Computed values

When HfZr₂SiO₈ [No. 121] (at 15 GPa) is calculated with r²SCAN, the frequency of the lowest Γ-point optical mode (negative values denote imaginary frequencies) is 141.2 1/cm, the mean electronic dielectric constant ε∞ is 4.512, the long-wavelength index of refraction (isotropic average) is 2.124 and the double refraction (ne − no) is -0.066.
When ordered InP₀.₄As₀.₆ [No. 8] is calculated with PET-OMAD-S (machine-learned potential), the GH is 27.63 GPa, the Hill-averaged Young's modulus is 71.39 GPa, the νH is 0.292, the calculated Vickers hardness (empirical relation) is 4.172 GPa, the longitudinal wave speed cL in a polycrystal is 4.219 km/s and the polycrystalline transverse sound velocity is 2.287 km/s.
When La₂Rh [No. 58] is calculated with r²SCAN, the density ρ is 6.400 g/cc, the nearest-neighbor distance averaged over all atoms is 2.858 angstrom, the unit cell dimension a is 6.797 angstrom, the unit-cell edge length b is 6.802 angstrom, the lattice constant c is 4.273 angstrom and the avg. NN distance at the Rh site (6 neighbors) is 2.885 angstrom.
When Sr₂Au₃Ga [No. 25] is calculated with HSE, the DOS within ~0.4 eV of EF is 0.455 states/eV per atom.
When hcp elemental silver [No. 194] (+0.75% shear strain between [11-20] and [0001]) is calculated with PET-OMAD-S (machine-learned potential), the frequency of the lowest Γ-point optical mode (negative values denote imaginary frequencies) is 74.03 1/cm.
We ran GGA-PBEsol on Ca3ZnN2O [P4/mmm] and found that its hole effective mass (harmonic mean over directions) is 0.651 mₑ, its GH is 55.42 GPa, its Hill-averaged Young's modulus is 139.2 GPa, its second-order elastic constant C11 is 173.3 GPa and its second-order elastic constant C12 is 41.28 GPa.
When AgCuS [P63/mmc] is calculated with LDA, the DOS within ~0.2 eV of EF is 0.035 states/eV per atom.
We ran GGA-PBEsol on Rb₂YScSe₄ [No. 10] (+2.4% uniaxial strain along [001]) (remark: without LO-TO splitting) and found that its top zone-centre optical mode is 244 1/cm.
When Ba₂SrCaAg [No. 123] is calculated with PET-OMat-S (machine-learned potential) (remark: without LO-TO splitting), the top zone-centre optical mode is 187 1/cm.
When RuGa₂Al₆ [No. 189] is calculated with PET-OMat-S (machine-learned potential), the frequency of the lowest Γ-point optical mode (negative values denote imaginary frequencies) is 100.3 1/cm.
When L12 FePd3 [Pm-3m] is calculated with LDA, the volume is 13.6 Å³/atom.
When Nb₃Co [No. 225] is calculated with optB88-vdW, the calculated bandgap is 0.00 eV.
When ordered In₀.₁₂₅Ga₀.₈₇₅Se₀.₇₅S₀.₂₅ [No. 156] (at 1.5 GPa) is calculated with rVV10, the volume is 24.3 Å³/atom.
When RbScC₂S₄O₂ [No. 2] is calculated with mBEEF (remark: doubtful: it includes the strain energy of another functional's geometry), the ΔEf is -1.16 eV/atom.
We ran r²SCAN on AuCd [No. 166] (on the lattice of AuAg) and found that its nearest-neighbor distance averaged over all atoms is 2.898 angstrom and its avg. NN distance at the Cd site (12 neighbors) is 2.910 angstrom.
When Na₂ScInI₆ [No. 146] is calculated with r²SCAN (remark: without LO-TO splitting), the top zone-centre optical mode is 197 1/cm.
When MgZn3S3Te [P3m1] is calculated with r²SCAN, the ΔEf is -1.00 eV/atom.
We ran HSE on ordered AgGaSe₁.₅Te₀.₅ [No. 5] and found that its ΔEf is -0.53 eV/atom.
We ran vdW-DF-C09 on In2Al2P3N [Pmm2] and found that its calculated bandgap is 0.57 eV.
When bismuth(III) telluride (Bi₂Te₃) [No. 12] is calculated with r2SCAN+D3(BJ), the ΔEf is -0.20 eV/atom. In experiments on Bi2Te3 (hexagonal, R-3m), the formation enthalpy is -78.7 kJ/mol, or -0.163 eV/atom (298 K).
When ordered ZnS₀.₅Se₀.₅ [No. 122] is calculated with PET-OMAD-S (machine-learned potential), the ΔEf is -0.75 eV/atom.
When Ca₂MgN₂ [No. 12] (+1% biaxial strain in the (001) plane) is calculated with GGA-PBEsol, the strain energy is 1.623 meV per atom and the mean in-plane normal stress in the tension-positive convention is 1.509 GPa.
When ordered AuMg₀.₅Zn₀.₅ [No. 123] is calculated with MACE-MPA-0 (machine-learned potential) (remark: without LO-TO splitting), the top zone-centre optical mode is 236 1/cm.
When CaCo2SiGa [I4mm] (on the lattice of CaCo2SiSb) is calculated with GGA-PBEsol (remark: without LO-TO splitting), the top zone-centre optical mode is 391 1/cm.